Formula & Symmetry & Theory & Remark & Formation energy from the elements [eV atom⁻¹] & experiment \\
\hline
Ni2Pt2GeSi3 & No. 6 & DFT (r2SCAN) & - & -0.51 & - \\
ZrBr4 & P2/c & DFT (LDA) & - & -1.82 & ZrBr4 (cubic, Pa-3): formation enthalpy = -760 kJ/mol \\
IrNi3GeSi3 & No. 6 & vdW-DF & doubtful: it includes the strain energy of another functional's geometry & -0.28 & - \\
SrAlSi & No. 187 & r2SCAN+D4 & doubtful: it includes the strain energy of another functional's geometry & -0.45 & - \\